Computed values

formula	symmetry	theory	result
monoclinic Na8EuSn6 intermetallic	P2_1/m	r2SCAN meta-GGA	smallest tin–tin separation d_min 2.83 Å; nearest-neighbour bond length d(Na–Sn) 3.09 Å; nearest-neighbour bond length d(Eu–Sn) 3.46 Å
cubic Sr4Bi3 intermetallic	I-43d	r2SCAN+rVV10	L* 65; color coordinate a* -8; CIELAB b* (+ yellow, − blue) -6; C*ab 10